Simulation summary

Formula; Space group; Case; Method; Mean density of states in a window of roughly ±0.4 eV centred on EF [states/eV per atom]
Sr4Nb3O10; I4/mmm; Y substituting for Sr (9-fold site), 1 in 8; rev-vdW-DF2; 0.279